DFT results

At the r2SCAN meta-GGA level, InGaZnO4 (R3m) with Zr on 11.1% of the Zn sites (1.4×10²¹ cm⁻³) (crystal with Ga and Zn in separate layers, periodic array of neutral dopants, at the undoped r2SCAN lattice, site symmetry m) (remark: not checked against measurements; the cell's shape limits the site symmetry) shows a mean nearest-neighbor distance of Zr of 1.989 Å, a shortest nearest-neighbor distance of Zr of 1.986 Å, a longest nearest-neighbor distance of Zr of 1.991 Å, a displacement of Zr from the lattice site of 0.03 Å and a mean nearest-neighbor distance of the replaced atom in the undoped host of 1.987 Å.

According to r2SCAN meta-GGA, InGaZnO4 (R3m) with Zr on 25% of the Zn sites (3.1×10²¹ cm⁻³) (crystal with Ga and Zn in separate layers, periodic array of neutral dopants, at the undoped r2SCAN lattice, site symmetry 3m) (remark: not checked against measurements) has a mean nearest-neighbor distance of Zr of 1.985 Å, a shortest nearest-neighbor distance of Zr of 1.984 Å, a longest nearest-neighbor distance of Zr of 1.987 Å, a displacement of Zr from the lattice site of 0.05 Å and a mean nearest-neighbor distance of the replaced atom in the undoped host of 1.987 Å.